Calculated properties

According to LAK on r²SCAN geometries, an O atom (bonded to 3 In and 1 Ga; 2.55 Å from the defect) at interstitial H (charge +1; as a hydroxyl; nearest metals In at 2.4 Å, Zn at 2.5 Å, Zn at 2.6 Å, In at 2.6 Å and Ga at 2.7 Å) in InGaZnO4 in the amorphous state (remark: such values missed their lab check; a learned potential made the glass) has a ¹⁷O quadrupolar coupling constant C_Q of 3.46 MHz.